{"compound": "surface reaction N₂H₄(ads) + I(ads) → NH₂NH(ads) + HI(ads) on Mo(321)", "method": "RPBE//rev-vdW-DF2", "ΔE‡ from the separately adsorbed reactants [eV]": 1.87}